Formula & Space group & Theory & Result \\
\hline
Zr$_5$Al$_3$C & P6$_3$/mcm, no. 193 & DFT (r2SCAN) & average Bader volume of Zr 16.5 Å^3; average Bader volume of Al 24.2 Å^3; average Bader volume of C 13.8 Å^3 \\
AgInBi & Immm, no. 71 & r2SCAN+rVV10 & average Bader volume of Ag 20.5 Å^3; average Bader volume of In 22.8 Å^3; average Bader volume of Bi 29.9 Å^3 \\